formula, case, theory, remark, result
"RhCl(PF3)2 + H2O → RhH(OH)Cl(PF3)2 (gas phase, oxidative addition)", -, transition-state theory with Eckart tunneling on r²SCAN-D4//ωB97X-D3(BJ), the same calculation in ωB97M-V missed its lab check on rates; may be far slower at low pressure, log₁₀ of the second-order rate constant (cm³ molecule⁻¹ s⁻¹) in the infinite-pressure limit at 100 °C -19.0; log₁₀ of the second-order rate constant (cm³ molecule⁻¹ s⁻¹) in the infinite-pressure limit at 200 °C -17.9; log₁₀ of the second-order rate constant (cm³ molecule⁻¹ s⁻¹) in the infinite-pressure limit at 300 °C -17.1; log₁₀ of the second-order rate constant (cm³ molecule⁻¹ s⁻¹) in the infinite-pressure limit at 400 °C -16.5
gas-phase oxidative addition Ir(hfac)(CO) + NH3 → IrH(hfac)(NH2)(CO), hfac: hexafluoroacetylacetonate, transition-state theory with Eckart tunneling on PW6B95-D3(BJ)//ωB97X-D3(BJ), "the same calculation in ωB97M-V missed its lab check on rates; in ωB97M-V at 300 °C it's limited by collisions, so only an upper bound; overstated, as the saddle lies below the reactants; may be far slower at low pressure; the pair may be trapped as a complex", log₁₀ of the second-order rate constant (cm³ molecule⁻¹ s⁻¹) in the infinite-pressure limit at 100 °C -9.3; log₁₀ of the second-order rate constant (cm³ molecule⁻¹ s⁻¹) in the infinite-pressure limit at 200 °C -9.2; log₁₀ of the second-order rate constant (cm³ molecule⁻¹ s⁻¹) in the infinite-pressure limit at 300 °C -9.2; log₁₀ of the second-order rate constant (cm³ molecule⁻¹ s⁻¹) in the infinite-pressure limit at 400 °C -9.3
gas-phase reaction Si(CH3)3(NHSi(CH3)3) + Si(O)(OSiH3)3 → Si(CH2)(CH3)2(NHSi(CH3)3) + Si(OH)(OSiH3)3, "second reactant: a molecular model of a non-bridging oxygen, which is an Si-O radical; surface modeled: silica", transition-state theory with Eckart tunneling on ωB97M-V//ωB97X-D3(BJ), "not checked against measurements; overstated, as the saddle lies below the reactants", log₁₀ of the second-order rate constant (cm³ molecule⁻¹ s⁻¹) in the infinite-pressure limit at 100 °C -14.7; log₁₀ of the second-order rate constant (cm³ molecule⁻¹ s⁻¹) in the infinite-pressure limit at 200 °C -15.4; log₁₀ of the second-order rate constant (cm³ molecule⁻¹ s⁻¹) in the infinite-pressure limit at 300 °C -15.8; log₁₀ of the second-order rate constant (cm³ molecule⁻¹ s⁻¹) in the infinite-pressure limit at 400 °C -16.1
the gas-phase ligand exchange MoCp(CO)2(NO) + AlCl3 → MoCl(CO)2(NO) + AlCpCl2, -, transition-state theory with Eckart tunneling on PBE0-D3(BJ)//ωB97X-D3(BJ), "not checked against measurements; in ωB97M-V at 300 °C it's limited by the products' separation, so only an upper bound", log₁₀ of the second-order rate constant (cm³ molecule⁻¹ s⁻¹) in the infinite-pressure limit at 100 °C -28.2; log₁₀ of the second-order rate constant (cm³ molecule⁻¹ s⁻¹) in the infinite-pressure limit at 200 °C -23.9; log₁₀ of the second-order rate constant (cm³ molecule⁻¹ s⁻¹) in the infinite-pressure limit at 300 °C -21.1; log₁₀ of the second-order rate constant (cm³ molecule⁻¹ s⁻¹) in the infinite-pressure limit at 400 °C -19.2
gas-phase silylation MoH2Cp2 + SiH4 → MoH2(SiH3)Cp + CpH, -, transition-state theory with Eckart tunneling on PW6B95-D3(BJ)//ωB97X-D3(BJ), "not checked against measurements; part of the path wasn't followed, so the barrier may be higher; needs a change of spin, so may be far slower", log10 of the high-pressure rate constant k∞ (cm³ molecule⁻¹ s⁻¹) on the singlet potential energy surface at T = 100 °C -42.7; log10 of the high-pressure rate constant k∞ (cm³ molecule⁻¹ s⁻¹) on the singlet potential energy surface at T = 200 °C -34.8; log10 of the high-pressure rate constant k∞ (cm³ molecule⁻¹ s⁻¹) on the singlet potential energy surface at T = 300 °C -29.7; log10 of the high-pressure rate constant k∞ (cm³ molecule⁻¹ s⁻¹) on the singlet potential energy surface at T = 400 °C -26.5
gas-phase oxidative addition Pt(CH3)2(cod) + NH3 → PtH(CH3)2(NH2)(cod), "cod: 1,5-cyclooctadiene", transition-state theory with Eckart tunneling on ωB97M-V//ωB97X-D3(BJ), this method missed its lab check on rates; may be far slower at low pressure, log₁₀ of the second-order rate constant (cm³ molecule⁻¹ s⁻¹) in the infinite-pressure limit at 100 °C -41.6; log₁₀ of the second-order rate constant (cm³ molecule⁻¹ s⁻¹) in the infinite-pressure limit at 200 °C -35.7; log₁₀ of the second-order rate constant (cm³ molecule⁻¹ s⁻¹) in the infinite-pressure limit at 300 °C -31.8; log₁₀ of the second-order rate constant (cm³ molecule⁻¹ s⁻¹) in the infinite-pressure limit at 400 °C -29.0
gas-phase reaction Ru(C2H5)Cp(CO)2 + HOSiH2OSiH2OH → Ru(OSiH2OSiH2OH)Cp(CO)2 + C2H6, second reactant: a molecular model of a pair of neighbouring silanols; surface modeled: silica, transition-state theory with Eckart tunneling on PW6B95-D3(BJ)//ωB97X-D3(BJ), "not checked against measurements; a proton relay through the neighboring OH wasn't searched, and can be far lower; a lower saddle may exist", log₁₀ of the second-order rate constant (cm³ molecule⁻¹ s⁻¹) in the infinite-pressure limit at 100 °C -34.4; log₁₀ of the second-order rate constant (cm³ molecule⁻¹ s⁻¹) in the infinite-pressure limit at 200 °C -30.7; log₁₀ of the second-order rate constant (cm³ molecule⁻¹ s⁻¹) in the infinite-pressure limit at 300 °C -28.3; log₁₀ of the second-order rate constant (cm³ molecule⁻¹ s⁻¹) in the infinite-pressure limit at 400 °C -26.6
gas-phase protolysis MoCp(CO)2(NO) + CH3OH → Mo(CH3O)(CO)2(NO) + CpH, -, transition-state theory with Eckart tunneling on PBE0-D3(BJ)//ωB97X-D3(BJ), the same calculation in ωB97M-V missed its lab check on rates, log₁₀ of the second-order rate constant (cm³ molecule⁻¹ s⁻¹) in the infinite-pressure limit at 100 °C -31.1; log₁₀ of the second-order rate constant (cm³ molecule⁻¹ s⁻¹) in the infinite-pressure limit at 200 °C -27.6; log₁₀ of the second-order rate constant (cm³ molecule⁻¹ s⁻¹) in the infinite-pressure limit at 300 °C -25.3; log₁₀ of the second-order rate constant (cm³ molecule⁻¹ s⁻¹) in the infinite-pressure limit at 400 °C -23.7
the gas-phase silylation MoCl4 + SiH2Cl2 → Mo(SiHCl2)Cl3 + HCl, -, transition-state theory with Eckart tunneling on r²SCAN-D4//ωB97X-D3(BJ) (ωB97X-V for some structures), not checked against measurements, log₁₀ of the second-order rate constant (cm³ molecule⁻¹ s⁻¹) in the infinite-pressure limit at 100 °C -31.7; log₁₀ of the second-order rate constant (cm³ molecule⁻¹ s⁻¹) in the infinite-pressure limit at 200 °C -28.0; log₁₀ of the second-order rate constant (cm³ molecule⁻¹ s⁻¹) in the infinite-pressure limit at 300 °C -25.5; log₁₀ of the second-order rate constant (cm³ molecule⁻¹ s⁻¹) in the infinite-pressure limit at 400 °C -23.7
gas-phase reaction HfCl4 + cyclo[OSiH2OSiH2] → Hf(OSiH2OSiH2Cl)Cl3, second reactant: a molecular model of a siloxane ring of two Si; surface modeled: silica, transition-state theory with Eckart tunneling on ωB97M-V//ωB97X-D3(BJ), "not checked against measurements; overstated, as the saddle lies below the reactants", log₁₀ of the second-order rate constant (cm³ molecule⁻¹ s⁻¹) in the infinite-pressure limit at 100 °C -9.6; log₁₀ of the second-order rate constant (cm³ molecule⁻¹ s⁻¹) in the infinite-pressure limit at 200 °C -9.6; log₁₀ of the second-order rate constant (cm³ molecule⁻¹ s⁻¹) in the infinite-pressure limit at 300 °C -10.0; log₁₀ of the second-order rate constant (cm³ molecule⁻¹ s⁻¹) in the infinite-pressure limit at 400 °C -10.4
the gas-phase ligand exchange AlH(CH3)2 + SiH3N(CH3)2 → AlH(N(CH3)2)(CH3) + SiH3CH3, -, transition-state theory with Eckart tunneling on PW6B95-D3(BJ)//ωB97X-D3(BJ), "not checked against measurements; overstated, as the saddle lies below the reactants", log₁₀ of the second-order rate constant (cm³ molecule⁻¹ s⁻¹) in the infinite-pressure limit at 100 °C -17.8; log₁₀ of the second-order rate constant (cm³ molecule⁻¹ s⁻¹) in the infinite-pressure limit at 200 °C -17.5; log₁₀ of the second-order rate constant (cm³ molecule⁻¹ s⁻¹) in the infinite-pressure limit at 300 °C -17.3; log₁₀ of the second-order rate constant (cm³ molecule⁻¹ s⁻¹) in the infinite-pressure limit at 400 °C -17.1
gas-phase abstraction reaction of WF6 with CH3 to give WF5 and CH3F, -, transition-state theory with Eckart tunneling on PW6B95-D3(BJ)//ωB97X-D3(BJ), not checked against measurements; strong spin-orbit coupling is left out, log₁₀ of the second-order rate constant (cm³ molecule⁻¹ s⁻¹) in the infinite-pressure limit at 100 °C -18.1; log₁₀ of the second-order rate constant (cm³ molecule⁻¹ s⁻¹) in the infinite-pressure limit at 200 °C -16.7; log₁₀ of the second-order rate constant (cm³ molecule⁻¹ s⁻¹) in the infinite-pressure limit at 300 °C -15.7; log₁₀ of the second-order rate constant (cm³ molecule⁻¹ s⁻¹) in the infinite-pressure limit at 400 °C -15.0
the gas-phase reaction MoOF4 + cyclo[NHSiH2NHSiH2] → Mo(cyclo[NSiH2NHSiH2])(OH)F4, second reactant: a molecular model of a silazane ring of two Si; surface modeled: silicon nitride, transition-state theory with Eckart tunneling on ωB97M-V//ωB97X-D3(BJ), not checked against measurements; a structure keeps a stray imaginary mode, log₁₀ of the second-order rate constant (cm³ molecule⁻¹ s⁻¹) in the infinite-pressure limit at 100 °C -34.1; log₁₀ of the second-order rate constant (cm³ molecule⁻¹ s⁻¹) in the infinite-pressure limit at 200 °C -30.1; log₁₀ of the second-order rate constant (cm³ molecule⁻¹ s⁻¹) in the infinite-pressure limit at 300 °C -27.5; log₁₀ of the second-order rate constant (cm³ molecule⁻¹ s⁻¹) in the infinite-pressure limit at 400 °C -25.6
the gas-phase ligand exchange MoCp2Cl2 + AlH3 → MoHCp2Cl + AlH2Cl, -, transition-state theory with Eckart tunneling on ωB97M-V//ωB97X-D3(BJ), "not checked against measurements; overstated, as the saddle lies below the reactants", log₁₀ of the second-order rate constant (cm³ molecule⁻¹ s⁻¹) in the infinite-pressure limit at 100 °C -15.2; log₁₀ of the second-order rate constant (cm³ molecule⁻¹ s⁻¹) in the infinite-pressure limit at 200 °C -15.0; log₁₀ of the second-order rate constant (cm³ molecule⁻¹ s⁻¹) in the infinite-pressure limit at 300 °C -14.9; log₁₀ of the second-order rate constant (cm³ molecule⁻¹ s⁻¹) in the infinite-pressure limit at 400 °C -14.8
the gas-phase abstraction Ru(dmpd)2 + H → Ru(CH3C(CH2)CHC(CH2)CH2)(dmpd) + H2, "dmpd: 2,4-dimethylpentadienyl", transition-state theory with Eckart tunneling on PW6B95-D3(BJ)//ωB97X-D3(BJ), not checked against measurements, log₁₀ of the second-order rate constant (cm³ molecule⁻¹ s⁻¹) in the infinite-pressure limit at 100 °C -13.9; log₁₀ of the second-order rate constant (cm³ molecule⁻¹ s⁻¹) in the infinite-pressure limit at 200 °C -13.2; log₁₀ of the second-order rate constant (cm³ molecule⁻¹ s⁻¹) in the infinite-pressure limit at 300 °C -12.8; log₁₀ of the second-order rate constant (cm³ molecule⁻¹ s⁻¹) in the infinite-pressure limit at 400 °C -12.4
gas-phase insertion pathway from SiH2Cl2 + SiH2 to SiH2ClSiH2Cl, -, transition-state theory with Eckart tunneling on CCSD(T)//ωB97X-D3(BJ), "the same calculation in ωB97M-V missed its lab check on rates; overstated, as the saddle lies below the reactants; may be far slower at low pressure", log₁₀ of the second-order rate constant (cm³ molecule⁻¹ s⁻¹) in the infinite-pressure limit at 100 °C -11.2; log₁₀ of the second-order rate constant (cm³ molecule⁻¹ s⁻¹) in the infinite-pressure limit at 200 °C -11.7; log₁₀ of the second-order rate constant (cm³ molecule⁻¹ s⁻¹) in the infinite-pressure limit at 300 °C -12.0; log₁₀ of the second-order rate constant (cm³ molecule⁻¹ s⁻¹) in the infinite-pressure limit at 400 °C -12.2
"MoOF4 + N2H4 → Mo(NH2NH)(OH)F4 (addition, gas phase)", -, transition-state theory with Eckart tunneling on PW6B95-D3(BJ)//ωB97X-D3(BJ), not checked against measurements; may be far slower at low pressure, log₁₀ of the second-order rate constant (cm³ molecule⁻¹ s⁻¹) in the infinite-pressure limit at 100 °C -22.2; log₁₀ of the second-order rate constant (cm³ molecule⁻¹ s⁻¹) in the infinite-pressure limit at 200 °C -20.9; log₁₀ of the second-order rate constant (cm³ molecule⁻¹ s⁻¹) in the infinite-pressure limit at 300 °C -19.9; log₁₀ of the second-order rate constant (cm³ molecule⁻¹ s⁻¹) in the infinite-pressure limit at 400 °C -19.1
gas-phase reaction WF6 + cyclo[CH2SiH2CH2SiH2] → W(CH2SiH2CH2SiH2F)F5, second reactant: a molecular model of a carbosilane ring of two Si; surface modeled: a low-k organosilicate, transition-state theory with Eckart tunneling on PW6B95-D3(BJ)//ωB97X-D3(BJ), not checked against measurements, log₁₀ of the second-order rate constant (cm³ molecule⁻¹ s⁻¹) in the infinite-pressure limit at 100 °C -34.3; log₁₀ of the second-order rate constant (cm³ molecule⁻¹ s⁻¹) in the infinite-pressure limit at 200 °C -30.2; log₁₀ of the second-order rate constant (cm³ molecule⁻¹ s⁻¹) in the infinite-pressure limit at 300 °C -27.5; log₁₀ of the second-order rate constant (cm³ molecule⁻¹ s⁻¹) in the infinite-pressure limit at 400 °C -25.6
gas-phase ligand exchange Ir(acac)(cod) + AlH3 → IrH(cod) + AlH2(acac), "acac: acetylacetonate, cod: 1,5-cyclooctadiene", transition-state theory with Eckart tunneling on PW6B95-D3(BJ)//ωB97X-D3(BJ), "not checked against measurements; in ωB97M-V at 300 °C it's limited by collisions, so only an upper bound; overstated, as the saddle lies below the reactants; the pair may be trapped as a complex", log₁₀ of the second-order rate constant (cm³ molecule⁻¹ s⁻¹) in the infinite-pressure limit at 100 °C -9.4; log₁₀ of the second-order rate constant (cm³ molecule⁻¹ s⁻¹) in the infinite-pressure limit at 200 °C -9.3; log₁₀ of the second-order rate constant (cm³ molecule⁻¹ s⁻¹) in the infinite-pressure limit at 300 °C -9.3; log₁₀ of the second-order rate constant (cm³ molecule⁻¹ s⁻¹) in the infinite-pressure limit at 400 °C -9.3
gas-phase abstraction Ru(cymene)(chd) + OH → Ru(cyclo[C(CH(CH3)2)CHCHC(CH2)CHCH])(chd) + H2O, "chd: 1,3-cyclohexadiene, cymene: p-cymene", transition-state theory with Eckart tunneling on ωB97M-V//ωB97X-D3(BJ), "not checked against measurements; overstated, as the saddle lies below the reactants", log₁₀ of the second-order rate constant (cm³ molecule⁻¹ s⁻¹) in the infinite-pressure limit at 100 °C -9.3; log₁₀ of the second-order rate constant (cm³ molecule⁻¹ s⁻¹) in the infinite-pressure limit at 200 °C -9.3; log₁₀ of the second-order rate constant (cm³ molecule⁻¹ s⁻¹) in the infinite-pressure limit at 300 °C -9.6; log₁₀ of the second-order rate constant (cm³ molecule⁻¹ s⁻¹) in the infinite-pressure limit at 400 °C -10.0
protonolysis reaction TiBr4(g) + HCl(g) → TiBr3Cl(g) + HBr(g), -, transition-state theory with Eckart tunneling on CCSD(T)//ωB97X-D3(BJ), "the same calculation in ωB97M-V missed its lab check on rates; its basis overbinds saddles with such heavy atoms, so the barrier is probably too low", log₁₀ of the second-order rate constant (cm³ molecule⁻¹ s⁻¹) in the infinite-pressure limit at 100 °C -21.2; log₁₀ of the second-order rate constant (cm³ molecule⁻¹ s⁻¹) in the infinite-pressure limit at 200 °C -19.2; log₁₀ of the second-order rate constant (cm³ molecule⁻¹ s⁻¹) in the infinite-pressure limit at 300 °C -17.9; log₁₀ of the second-order rate constant (cm³ molecule⁻¹ s⁻¹) in the infinite-pressure limit at 400 °C -16.9
the gas-phase ligand exchange Ru(MeCp)2 + AlH3 → RuH(MeCp) + AlH2(MeCp), -, transition-state theory with Eckart tunneling on PW6B95-D3(BJ)//ωB97X-D3(BJ), "not checked against measurements; in ωB97M-V at 300 °C it's limited by the products' separation, so only an upper bound", log₁₀ of the second-order rate constant (cm³ molecule⁻¹ s⁻¹) in the infinite-pressure limit at 100 °C -42.9; log₁₀ of the second-order rate constant (cm³ molecule⁻¹ s⁻¹) in the infinite-pressure limit at 200 °C -35.0; log₁₀ of the second-order rate constant (cm³ molecule⁻¹ s⁻¹) in the infinite-pressure limit at 300 °C -29.8; log₁₀ of the second-order rate constant (cm³ molecule⁻¹ s⁻¹) in the infinite-pressure limit at 400 °C -26.1
the gas-phase silylation Ni(CH2CHCH2)2 + Si2H6 → Ni(CH2CHCH2)(SiH3) + SiH3CH2CHCH2, -, transition-state theory with Eckart tunneling on r²SCAN-D4//ωB97X-D3(BJ), "not checked against measurements; overstated, as the saddle lies below the reactants", log₁₀ of the second-order rate constant (cm³ molecule⁻¹ s⁻¹) in the infinite-pressure limit at 100 °C -23.5; log₁₀ of the second-order rate constant (cm³ molecule⁻¹ s⁻¹) in the infinite-pressure limit at 200 °C -20.0; log₁₀ of the second-order rate constant (cm³ molecule⁻¹ s⁻¹) in the infinite-pressure limit at 300 °C -17.7; log₁₀ of the second-order rate constant (cm³ molecule⁻¹ s⁻¹) in the infinite-pressure limit at 400 °C -16.1
gas-phase reaction CoCp(CO) + Si(OH)(OSiH3)3 → CoH(OSi(OSiH3)3)Cp(CO), second reactant: a molecular model of a lone silanol; surface modeled: silica, transition-state theory with Eckart tunneling on PW6B95-D3(BJ)//ωB97X-D3(BJ), "not checked against measurements; needs a change of spin, so may be far slower", log10 of the high-pressure rate constant k∞ (cm³ molecule⁻¹ s⁻¹) on the singlet potential energy surface at T = 100 °C -29.9; log10 of the high-pressure rate constant k∞ (cm³ molecule⁻¹ s⁻¹) on the singlet potential energy surface at T = 200 °C -27.5; log10 of the high-pressure rate constant k∞ (cm³ molecule⁻¹ s⁻¹) on the singlet potential energy surface at T = 300 °C -25.9; log10 of the high-pressure rate constant k∞ (cm³ molecule⁻¹ s⁻¹) on the singlet potential energy surface at T = 400 °C -24.7